Calculated properties

FeCo4Ga in C2/m was studied in r²SCAN, where its modulus of rigidity equals 86 GPa and its modulus of elasticity equals 222 GPa.
LiSn2S4 in Fd-3m was studied in r²SCAN+rVV10, where its B0 equals 54 GPa.